First-principles data

Q: What does HSE06 on r2SCAN geometries give for an O atom (bonded to 1 In, 1 Ga and 2 Zn; 3.70 Å from the defect) at interstitial H (charge -1; as H on metal; nearest metals Zn at 1.7 Å, In at 1.9 Å, Zn at 2.4 Å, In at 3.1 Å and Ga at 3.5 Å) in InGaZnO4 in the amorphous state (remark: such values missed their lab check; a learned potential made the glass; usually not the lowest form at this charge)?
A: The quadrupole coupling C_Q of ¹⁷O is -1.37 MHz.